DFT results

Crystal, Symmetry, Case, Theory, Remark, Metastable transition level above valence band (+5/+4) [eV], Metastable transition level above valence band (+4/+3) [eV], Metastable transition level above valence band (+3/+2) [eV], Metastable transition level above valence band (+2/+1) [eV], Metastable transition level above valence band (+1/0) [eV]
monoclinic HfO2, P21/c, S on O's site next to S on O's site, DFT (r2SCAN), a level of S_O–S_O may be missing, 0.11, 1.21, 0.15, 1.84, 1.60